Calculated properties

Calculations on the iridium nickel silicide Ir2NiSi6 (space group P-3m1, #164) with LDA yield a density of states N(E) averaged over approximately EF ± 0.2 eV of 0.239 states/eV per atom.
With PBEsol, we obtain for the barium iron hafnium oxide BaFe2HfO6 (space group R3, #146) a volume per atom of 12.1 Å3/atom.